First-principles data

Mo(321) surface reaction step Al(CH<sub>3</sub>)<sub>3</sub>F(s) + MoF<sub>5</sub>(s) → Al(CH<sub>3</sub>)<sub>2</sub>F(s) + Mo(CH<sub>3</sub>)F<sub>5</sub>(s), with (s) denoting an adsorbed surface species
functional: harmonic transition-state theory on r²SCAN+rVV10//rev-vdW-DF2
remark: the same calculation in rev-vdW-DF2 missed its lab check on barriers; the barrier may be far too high, as the path may not begin at the reactant's lowest pose; only an estimate, as no saddle converged
log10 of the backward rate constant in site⁻¹ s⁻¹ at 300 °C and unit coverages: 6.4